SrRh6Sn3P (space group P-6m2) / r2SCAN-L / density of states N(E) averaged over approximately E_F ± 0.4 eV: 0.455 states/eV per atom